Simulation summary

V2TaScO6 (R3, no. 146) / r2SCAN+U / elastic constant (C11) 274 GPa / elastic constant (C12) 130 GPa / elastic constant (C13) 136 GPa / elastic constant (C33) 263 GPa / elastic constant (C44) 87.3 GPa / elastic constant (C14) -8.2 GPa
perovskite ScGdO3 / r²SCAN / gap slope with pressure 13.7 meV/GPa / calculated gap slope with log volume -2.40 eV / calculated least direct gap slope with log volume -2.40 eV / log moment slope with log volume 0.02 / hydrostatic bulk modulus 176 GPa